[rev-vdW-DF2//r²SCAN+rVV10] amorphous SiO2 film surface with an areal OH density of 4.1/nm², reaction Ru(PhEt)(Et-chd) → Ru(PhEt)* + Et-chd (Ru(PhEt)(Et-chd) = (1-ethyl-1,4-cyclohexadiene)(ethylbenzene)ruthenium) at a full inhibitor layer of (dimethylamino)trimethylsilane (bound by SiMe3(NMe2) + H* → SiC3H9* + C2H7N; 2.8 per nm²), slab cell with a surface area of 1.45 nm² (remark: not checked against measurements; a higher saddle may lie on the way; from a constrained structure, not a true saddle; one patch of a glass that a learned potential made; the constraint may raise the top; the slab has a lower form; the top is only rough): transition-state energy (relative to the separated reactants) = 3.78 eV, shift of the transition-state energy by the inhibitor (inhibited less uninhibited surface, each at its best site) = 3.37 eV
[rev-vdW-DF2//r²SCAN+rVV10] Ru (0001), bare, reaction [C5H14NSi]* + Hf(NEtMe)4 → NEtMe* + [C5H14NSi]Hf(NEtMe)3* (Hf(NEtMe)4 = tetrakis(ethylmethylamido)hafnium) at a full inhibitor layer of (dimethylamino)trimethylsilane (bound by SiMe3(NMe2) → SiC5H14N* + ½ H2; 1.9 per nm²), slab cell with a surface area of 1.57 nm² (remark: not checked against measurements; from a constrained structure, not a true saddle): transition-state energy (relative to the separated reactants) = 2.40 eV, activation barrier (from the adsorbed state) = 3.01 eV
[rev-vdW-DF2//r²SCAN+rVV10] a-Si3N4 slab terminated by NH2 (4.3 nm⁻²) and NH (4.3 nm⁻²), reaction [C7H5O2]* + HfCl4 → Cl* + [C7H5O2]HfCl3 at a full inhibitor layer of benzoic acid (bound by PhCOOH + NH2* → C7H5O2* + NH3; 4.3 per nm²), slab cell with a surface area of 1.16 nm² (remark: not checked against measurements; a higher saddle may lie on the way; its edge-sharing tetrahedra may be unusually reactive; one patch of a glass that a learned potential made; the slab has a lower form): transition-state energy (relative to the separated reactants) = 2.55 eV, activation barrier (from the adsorbed state) = 2.88 eV